Calculated properties

With DFT-HSE06, we obtain for a (100)-oriented surface of tetragonal CdKAs (P4/nmm) (11.3 Å film) a conduction band minimum below the vacuum level of 2.88 eV. In the lab, KBr (Fm-3m) shows an electron affinity of 0.5 eV (single crystal, from Ag vacuum threshold minus Ag contact barrier, internal photoemission threshold). Calculations on a (001)-oriented surface of rocksalt KBr (19.7 Å film) with DFT-PBEsol yield a conduction band minimum below the vacuum level of 1.65 eV. With WC, we obtain for a (010)-oriented surface of monoclinic Ga5NPAs3 (Cm) (7.6 Å film) a conduction band minimum below the vacuum level of 3.75 eV. With HISS, we obtain for the (001) surface of ThCrS3 (Pnma) (5.8 Å film) (remark: not the ground state; doubtful) a conduction band minimum below the vacuum level of 3.95 eV. Calculations on a (010)-oriented surface of monoclinic NbAlO4 (C2/c) (10.1 Å film) with vdW-DF3-opt2 yield a conduction band minimum below the vacuum level of 4.39 eV. With DFT-r2SCAN, we obtain for a (010)-oriented surface of monoclinic Ag2GeS3 (Cc) (12.1 Å film) a conduction band minimum below the vacuum level of 4.61 eV. With DFT-HSE06, we obtain for the (100) surface of Al2MoO6 (P42/mnm) (4.5 Å film) a conduction band minimum below the vacuum level of 5.33 eV. With HSE06+D3, we obtain for a 2D slab of rhombohedral TaSe2H (R3m) (2 layers) a conduction band minimum below the vacuum level of 3.50 eV. Calculations on a (010)-oriented surface of monoclinic InAgMg2S4 (Cm) (6.1 Å film) with r2SCAN+D4 yield a conduction band minimum below the vacuum level of 4.11 eV. With HISS+SOC, we obtain for a 2D slab of monoclinic Bi2STeI2 (Pm) (1 layer) (remark: doubtful) a conduction band minimum below the vacuum level of 5.50 eV. Calculations on the (11-20) surface of Lu2Te3 (R-3) (14.6 Å film) with DFT-PBEsol yield a conduction band minimum below the vacuum level of 4.68 eV. With DFT-PBEsol, we obtain for a (11-20)-oriented surface of rhombohedral Pb3Mg2S4Se (R-3m) (8.0 Å film) (remark: doubtful: the cells may differ in a second way, such as a distortion that only some of them made, so their differences needn't come from the stated change) a conduction band minimum below the vacuum level of 3.39 eV. With r2SCAN+rVV10, we obtain for the (001) surface of SrPb2F6 (Immm) (12.4 Å film) a conduction band minimum below the vacuum level of 1.91 eV. Calculations on a (100)-oriented surface of tetragonal Rb2N3I (P4/mbm) (15.5 Å film) with DFT-r2SCAN yield a conduction band minimum below the vacuum level of 0.92 eV. Calculations on a (110)-oriented surface of monoclinic Cu2LaF6 (C2/m) (3.7 Å film) with WC yield a conduction band minimum below the vacuum level of 5.26 eV. Calculations on a (100)-oriented surface of monoclinic GaIn5Sb6 (C2) (13.7 Å film) with r2SCAN+D4 yield a conduction band minimum below the vacuum level of 3.97 eV.